Crystal, Case, Method, "Formation energy of the defect with the Fermi level at mid-gap, under growth conditions that favour it [eV]"
9R perovskite BaSiO3, Ni at an interstitial site, "the study of a defect (r²SCAN, against HSE06's band edges)", 3.99